Calculated properties

When Cu2ZrCl6 in R-3 is calculated with rVV10, the Voigt–Reuss–Hill shear modulus is 8.34 GPa, the isotropic Young's modulus in the Voigt–Reuss–Hill (VRH) scheme is 22.11 GPa, the elastic stiffness constant C11 is 41.38 GPa, the elastic stiffness constant C12 is 21.33 GPa and the elastic stiffness constant C13 is 8.82 GPa.
When Cu2HgSiSeS3 in Cm is calculated with PET-MAD-S 1.6 (machine-learned potential), the Voigt–Reuss–Hill shear modulus is 26.71 GPa, the isotropic Young's modulus in the Voigt–Reuss–Hill (VRH) scheme is 71.11 GPa, the ω_max(Γ) of the simulation cell is 474.2 1/cm, the energy relative to the composition-weighted average of Cu2HgSiS4 and Cu2HgSiSe4 in their I-42m forms is 3.736 meV/atom, the VRH Poisson's ratio is 0.331 and the longitudinal sound speed in the polycrystalline material is 4.380 km/s.
We ran GGA-PBEsol on Mo5CuAl2 in P-4m2 and found that its elastic stiffness constant C33 is 394.1 GPa, its elastic stiffness constant C44 is 53.07 GPa, its VRH Poisson's ratio is 0.332, its longitudinal sound speed in the polycrystalline material is 6.164 km/s, its transverse wave speed cT in a polycrystalline solid is 3.093 km/s and its Debye temperature from elastic wave velocities is 421.6 K.
We ran DFT-LDA on Zn6S2Se3Te in P3m1 (remark: doubtful: the gap is so narrow that the bands may be crossed or inverted) and found that its calculated band-gap energy is 0.1 eV.
We ran PET-MAD-S 1.6 (machine-learned potential) on Ni2Al in Cmc21 (remark: without LO-TO splitting) and found that its highest optical phonon frequency at Γ is 374 1/cm.
When ordered Si0.5Ge0.25Sn0.25 in P-4m2 is calculated with HSE, the calculated Eg^dir is 0.875 eV.
When CsRbBr2F2 in I4mm (1 GPa) is calculated with HSE, the calculated Eg^dir is 3.912 eV.
When W3V in Cmcm (on the lattice of Nb3V) is calculated with HSE, the calculated band-gap energy is 0.0 eV.